Formula & Space group & Theory & Ag–S nearest-neighbor distance [Å] & Sc–S nearest-neighbor distance [Å] & Sr–S nearest-neighbor distance [Å] \\
\hline
SrAgScS3 & P21/m & r2SCAN meta-GGA & 2.48 & 2.58 & 2.99 \\